Calculated properties

GGA-PBEsol gives the (010) orthorhombic AuGaSe$_{2}$ surface in #33 (thickness t = 8.5 Å) an electron affinity of 3.89 eV.

r²SCAN gives the (110) orthorhombic PbCl$_{2}$ surface (thickness t = 7.2 Å) an electron affinity of 3.03 eV.

HSE06+D3 gives a 2D form of monoclinic Sn$_{3}$S$_{3}$Se$_{2}$Te in #8 (1-layer) (remark: doubtful) an electron affinity of 5.29 eV.

r2SCAN+D3(BJ) predicts that a sheet of MoSSe in Pnnm (1 layer) has an electron affinity of 4.12 eV.

LDA predicts that the (010) monoclinic Pb$_{5}$SSe$_{3}$Te surface in #8 (thickness t = 4.3 Å) has an electron affinity of 3.64 eV.

HSE predicts that the (010) orthorhombic AgCoF$_{4}$ surface in #65 (thickness t = 3.6 Å) (remark: not the ground state) has an electron affinity of 5.70 eV.

HISS gives a 2D form of monoclinic ZrSn$_{4}$S$_{10}$ in #12 (1-layer) an electron affinity of 5.52 eV.

HSE12s gives the (110) orthorhombic Ag$_{2}$BiSbSe$_{4}$ surface in #74 (thickness t = 8.6 Å) an electron affinity of 4.02 eV.